O vacancy near the amorphous Al2O3/amorphous In3GaZn2O8 interface, interface 1, depth 3.9 Å into a-In3GaZn2O8, CN(Ga) = 1, CN(In) = 2, CN(Zn) = 1 by DFT-HSE06 (remark: one site in one model; a metastable level; the glass itself may hold the carrier; not converged with the cell's size; a charge may be bound only by the small cell; this method missed its lab check; includes rebonding) -> vertical defect level above the valence band edge of amorphous In3GaZn2O8, charge state +1 to 0 2.81 eV, energy gained by relaxing the defect in charge state 0 from the geometry of charge state +1 0.67 eV, vertical defect level above the valence band edge of amorphous In3GaZn2O8, charge state 0 to +1 1.14 eV, energy gained by relaxing the defect in charge state +1 from the geometry of charge state 0 1.00 eV, ΔQ = (Σ mi ΔR_i²)^½ between charge states +1 and 0 5.9 amu^½ Å